rMS-RPBEl predicts that a (110)-oriented VTiSi$_{4}$ surface (F222, #22) (4.0 Å thick) has a workfunction of 3.72 eV.

GGA-PBEsol predicts that a (10$\bar{1}$1)-oriented Sr$_{4}$S$_{3}$ surface (R$\bar{3}$m, #166) (10.9 Å thick) has a workfunction of 3.40 eV.

r²SCAN+SOC predicts that a (010)-oriented Hf$_{5}$Zr$_{2}$N$_{2}$ surface (C2/m, #12) (8.8 Å thick) has a workfunction of 3.46 eV.

r²SCAN predicts that a (110)-oriented Zr$_{2}$Ti$_{2}$CrN$_{5}$ surface (I4/mmm, #139) (6.6 Å thick) has a workfunction of 2.59 eV.

BLYP gives the (11-20) surface of hcp Au (P63/mmc) (8.5 Å film) a workfunction of 4.76 eV. When Au (Fm-3m) is measured, the work function is 5.1 eV (photoelectric).

HSEsol predicts that a (010)-oriented Ca$_{2}$AgCu$_{2}$ surface (C2/c, #15) (11.1 Å thick) has a workfunction of 3.14 eV.

HSE12 predicts that a (001)-oriented Ni$_{4}$CuSe$_{8}$ surface (F$\bar{4}$3m, #216) (14.8 Å thick) (remark: doubtful) has a workfunction of 5.60 eV.

GGA-PBEsol gives a (110)-oriented Au$_{6}$InSn$_{3}$ surface (Cmc2$_{1}$, #36) (13.9 Å thick) a workfunction of 4.50 eV.

LDA gives the (11-20) surface of Zr2TiN (P63/mmc) (7.9 Å film) a workfunction of 3.33 eV.

HSE06 gives a (10$\bar{1}$0)-oriented Sc$_{3}$Ru$_{2}$PdIn$_{3}$ surface (P$\bar{6}$2m, #189) (6.6 Å thick) a workfunction of 3.63 eV.

r²SCAN gives a (010)-oriented HfAu$_{5}$ surface (Cmmm, #65) (12.0 Å thick) a workfunction of 4.96 eV.

HSE06 gives the (110) surface of MnPt2Al (P4/mmm) (4.0 Å film) (remark: not the ground state) a workfunction of 4.63 eV.

r²SCAN gives the (111) surface of Ni (Fm-3m) (6.0 Å film) (remark: doubtful) a workfunction of 4.82 eV. In the lab, the (111) surface of Ni (Fm-3m) shows a work function of 5.4 eV (single crystal, (111) face, photoemission).

r²SCAN gives the (010) surface of Ta5W (Cmmm) (13.9 Å film) a workfunction of 4.86 eV.

r²SCAN gives a (110)-oriented FeCo$_{4}$Al$_{3}$ surface (P4/mmm, #123) (8.0 Å thick) (remark: doubtful) a workfunction of 4.88 eV.

HSE06 gives the (11-20) surface of Nb2CuC (P63/mmc) (6.2 Å film) a workfunction of 3.21 eV.

HISS gives a (110)-oriented Zr$_{3}$Fe$_{2}$Ir surface (P4/mmm, #123) (4.5 Å thick) a workfunction of 3.93 eV.

HISS gives a (110)-oriented slab of YPtPdIn (thickness ~12 Å, Cd replacing the outermost In atoms) a workfunction of 3.62 eV.

r²SCAN+SOC predicts that the (001) surface of La2Pd2Au3 (C2/m) (6.7 Å film) has a workfunction of 4.62 eV.

EV93 gives a (11$\bar{2}$0)-oriented MgV$_{4}$AlC$_{2}$ surface (P$\bar{6}$m2, #187) (7.3 Å thick) a workfunction of 3.26 eV.

r²SCAN+D3(BJ) predicts that the (11-20) surface of CaPdCuZn (R3m) (8.5 Å film) has a workfunction of 3.84 eV.

r²SCAN+rVV10 predicts that a sheet of SbVS4 (C2/m) (2 layers) has a workfunction of 6.21 eV.

r²SCAN gives a (100)-oriented MgPtIn surface (I4mm, #107) (5.2 Å thick) a workfunction of 4.12 eV.

HSE06 gives a (100)-oriented Au$_{2}$AgIn surface (I$\bar{4}$m2, #119) (4.1 Å thick) (remark: doubtful) a workfunction of 4.15 eV.

LDA gives a (11$\bar{2}$0)-oriented Ti$_{4}$C$_{2}$AsP surface (P$\bar{6}$m2, #187) (6.3 Å thick) a workfunction of 4.19 eV.

r²SCAN gives the neutral S vacancy in a sheet of HfSSe (periodic cell with 36 atoms) a workfunction of 4.76 eV.

mTASK gives As on the S site (site 2 of 2) in a sheet of Mo$_{2}$S$_{2}$SeTe (25% As substitution) (remark: doubtful) a workfunction of 4.97 eV.

r²SCAN+SOC predicts that the (010) surface of PdTeSe (P21/m) (5.9 Å film) has a workfunction of 5.17 eV.

HSE06 gives a (001)-oriented CoGa$_{2}$ surface (Cmcm, #63) (17.2 Å thick) a workfunction of 4.11 eV.

HSE06 gives a (110)-oriented Hf$_{2}$TiNi surface (P4/mmm, #123) (11.0 Å thick) a workfunction of 3.76 eV.

r²SCAN predicts that a (110)-oriented AgCuAu$_{2}$Sn$_{2}$ surface (Cmme, #67) (10.6 Å thick) has a workfunction of 4.38 eV.

HSE06 gives the (100) surface of NbPt3 (Pmmn) (4.6 Å film) a workfunction of 5.37 eV.